Compound & Space group & Case & Functional & Remark & Surface energy [J m-2] \\
\hline
LiSn2As2 & R-3m & (11-20) surface, 4.0 Å film & CHGNet 0.3.0 (machine-learned potential) & - & 0.3 \\
B20 RhGe & P213 & (001) surface, 9.7 Å film & r²SCAN & - & 1.3 \\
RhPtPb4 & Cmme & (110) surface, 7.6 Å film & GGA-PBE & - & 0.6 \\
orthorhombic TaW3Si8 & Cmmm, No. 65 & (010) surface plane, 7.9 Å thick film & GGA-PBE & doubtful: it includes the strain energy of another functional's geometry & 2.3 \\
orthorhombic NiGe & Pnma, No. 62 & (001) surface plane, 11.5 Å thick film & GGA-PBEsol & - & 1.7 \\
monoclinic Ba2Ni5Ge4 & C2/m, No. 12 & (100) surface plane, 10.8 Å thick film & WC & doubtful: it includes the strain energy of another functional's geometry & 1.2 \\
orthorhombic LaSeBr & Pnma, No. 62 & (010) surface plane, 6.8 Å thick film & GGA-PBE & - & 0.1 \\
trigonal Si2CGe & P3m1, No. 156 & (11-20) surface plane, 8.7 Å thick film & GGA-PBE & - & 0.2 \\
tetragonal Ta2NbC3 & I4/mmm, No. 139 & (001) surface plane, 6.7 Å thick film & GGA-PBE & - & 1.5 \\
orthorhombic TaW2 & Fmmm, No. 69 & (001) surface plane, 20.2 Å thick film & DFT-LDA & doubtful: it includes the strain energy of another functional's geometry & 3.6 \\
rock-salt HfN & Fm-3m, No. 225 & (001) surface plane, 4.5 Å thick film & GGA-PBE & doubtful: it includes the strain energy of another functional's geometry & 1.4 \\
tetragonal Sr2AgO4 & I4/mmm, No. 139 & (001) surface plane, 6.2 Å thick film & GGA-PBE & doubtful & 0.7 \\
orthorhombic AgCuAs2S2 & Pmn21, No. 31 & (100) surface plane, 5.7 Å thick film & PET-OMat-S (machine-learned potential) & - & 0.3 \\
tetragonal Au3Cu & P4/mmm, No. 123 & (110) surface plane, 4.1 Å thick film & PET-OMAD-S (machine-learned potential) & - & 1.3 \\
trigonal MgHgSe2 & P3m1, No. 156 & (11-20) surface plane, 6.4 Å thick film & MACE-MPA-0 (machine-learned potential) & - & 0.3 \\
trigonal HgZnS2 & P3m1, No. 156 & (11-20) surface plane, 7.9 Å thick film & GGA-PBE & doubtful: it includes the strain energy of another functional's geometry & 0.2 \\
rhombohedral Ga2GeTe & R3m, No. 160 & (11-20) surface plane, 6.2 Å thick film & MACE-MPA-0 (machine-learned potential) & - & 0.4 \\
In2GaAs3 & Cc & (010) surface, 12.6 Å film & SevenNet-0+D3(BJ) (machine-learned potential) & - & 0.7 \\
beta-Sb2O3 & - & (001) surface plane, 10.8 Å thick film & MACE-MPA-0 (machine-learned potential) & - & 0.6 \\
geikielite (MgTiO3) & - & (0001) surface plane, 18.5 Å thick film & r²SCAN & - & 1.2 \\
InGaP2 & Pmn21 & (110) surface, 7.1 Å film & GGA-PBEsol & - & 1.0 \\
monoclinic PbSiGe2 & Cm, No. 8 & (010) surface plane, 4.2 Å thick film & GGA-PBE & - & 0.5 \\
rhombohedral LaCuNCl & R3m, No. 160 & (11-20) surface plane, 8.0 Å thick film & GGA-PBEsol & doubtful: it includes the strain energy of another functional's geometry & 0.6 \\
trigonal PbCdSnTe3 & P3m1, No. 156 & (11-20) surface plane, 4.4 Å thick film & r²SCAN & - & 0.1 \\